Calculated properties

formula, symmetry, method, bulk modulus [GPa]
V3NbIr4, "I4/mmm, No. 139", PBEsol, 294
CdHg5S2Te4, P3m1, Stillinger-Weber (force field), 49